DFT results

We ran r²SCAN+rVV10//rev-vdW-DF2 on scission of surface-bound CH2CH into surface-bound CH2 and CH on the Al termination of θ-CuAl2(001) (remark: not checked against measurements) and found that its reaction energy for separately adsorbed reactants and products is -0.52 eV.

We ran rev-vdW-DF2 on CH2OH* → CH2* + OH* on Ni-terminated δ-Ni2Si(100) (b < a < c) and found that its d_TS(C-O), breaking bond is 2.08 Å, its ν_imag of the transition state (magnitude, slab frozen) is 253 cm⁻¹, its Bader charge on the adsorbate in the transition state (net) is -0.70 e and its zero-point energy correction to the forward activation energy is -0.10 eV.